Simulation summary

amorphous InGaZnO4 (a-InGaZnO4), In atom (with a share of the trapped electrons; neighbours O at 2.06, 2.22, 2.23, 2.29 and 2.53 Å; nearest metal In at 2.82 Å; 2.01 Å from the defect) at an O vacancy (charge 0; the missing O was bonded to 3 In and 1 Ga; nearest metals In at 1.9 Å, In at 2.0 Å, In at 2.5 Å, Ga at 2.5 Å and Ga at 2.9 Å)
functional: r²SCAN
remark: a learned potential made the glass
change in s-orbital occupation in the atomic sphere relative to the same atom in the defect-free structure: 0.06

amorphous SiO2 surface with 1.4 free OH/nm², etch step (*O)2SiF2 + HF(g) + HF(g) → (*O)SiF3 + *OH + HF(g) (HF breaking the Si-O back bond, with a second HF as the proton's relay; once the site has reacted with 1 HF), at the Si that starts bonded to F at 1.58, F at 1.58, O at 1.59 and O at 1.60 Å, whose 1.60 Å bond breaks, 1.45 nm² cell
functional: rev-vdW-DF2//r2SCAN+rVV10
remark: not checked against measurements; a better way to the gas may need less; one patch of a glass that a learned potential made; one site of one small amorphous model; the surface is metastable, as it has a lower form
desorption energy E_des of the volatile product: 0.48 eV